Simulation summary

| compound | symmetry | system | theory | average coefficient of linear thermal expansion between 300 K and 1600 K from MD simulations using a universal machine-learning potential [10⁻⁶/K] | axial CTE anisotropy α_max − α_min (300–1600 K, universal MLIP MD) [10⁻⁶/K] |
|---|---|---|---|---|---|
| Zr2SnC MAX phase | #194 | temperature: 1600 | PET-MAD | 9.4 | 2.5 |